Simulation summary

We ran HSE06 on a neutral missing Mn atom (VMn) in a sheet of TiMn2S6 (27-atom cell) (remark: doubtful) and found that its calculated largest E_g near the Fermi energy is 0.531 eV and its calculated energy separation between the highest filled and lowest empty states is 0.531 eV. We ran HSE06 on TaTiPtAl3 (space group P63mc) (remark: doubtful: it includes the strain energy of another functional's geometry) and found that its ΔE_f is -0.7 eV atom⁻¹. When the (100) surface of ordered Ga0.4Al0.6As0.6Sb0.4 (space group Imm2) (4.1 Å film) is calculated with r²SCAN, the VBM depth below vacuum is 5.1 eV. We ran rVV10 on a two-dimensional (2D) nanosheet of Bi2In2Sb2Te9 (space group Cm) (1 layer) and found that its EA is 5.0 eV.